Computed values

PBEsol on r²SCAN geometries predicts that vacancy-mediated migration of Ge in nickel monoaluminide (NiAl) [Pm-3m, no. 221] (on Ni's site, paired with a vacancy of Ni) (remark: not checked against measurements) has a solute-vacancy binding energy (positive if they attract) of 0.12 eV.